Simulation summary

Calculations on the recoil ejection of Br from the surface of initially adsorbate-free Al(110) slab with Br added at an areal density of 4.4 nm⁻² (kick along the outward normal to the Br atom, which has 1 Br-Al bond to the surface and is outermost, 0.90 nm² cell at 0 K, one trajectory after a recoil of 3.873 eV, the departing fragment being the kicked atoms with any ligands that hung on them, less any that have broken away) with r2SCAN molecular dynamics yield a peak force opposing the fragment's departure of 2.02 eV/Å and an upward displacement of the departing fragment at the peak retarding force of 2.07 Å.